Simulation summary

r2SCAN+rVV10 on rescaled rev-vdW-DF2 geometries run on Ru-doped stepped Rh(211) (one dopant atom on the Rh site 0.7 Å below the surface) (remark: the same calculation in rev-vdW-DF2 missed its lab check on pure metals; the slab may have a lower magnetic state) finished: substitution energy (Ru taken from solid Ru, Rh returned to solid Rh) = 0.24 eV, segregation energy (from the like site 4.5 Å deep, negative if this site is favored) = 0.18 eV
r2SCAN ΔSCF on r2SCAN+rVV10 geometries run on pristine (110) facet of rutile-type SnO2, O atom (in ClMoO2; bonded to Mo) of the adsorbed product of the step MoO2Cl2 → MoO2Cl* + Cl*, coverage 0.78 per nm² (remark: not checked against measurements; the product may have lower forms; less sure, as electrons probably drifted into a level that the hole pulls down) finished: core-level O 1s binding-energy shift (relative to O bonded to Mo in gaseous MoO2Cl2) = -0.83 eV, final-state (screening) part of the O 1s shift (relative to O bonded to Mo in gaseous MoO2Cl2) = -1.59 eV